hybrid DFT (HSE06) run on Sn2O(PO4)2 in Pnma, #62 finished: calculated band gap = 4.46 eV
G0W0@r2SCAN, before the exciton run on SrCaTa2Nb2O12 in P-3, #147 finished: calculated band gap by G0W0, before the exciton = 6.24 eV
HSE06+D3 run on Cu2CdGeO4 in P2/m, #10 finished: volume = 12.0 Å³ per atom
r2SCAN+rVV10 run on CaGeTe2 in Pmn2_1, #31 finished: formation energy = -0.94 eV per atom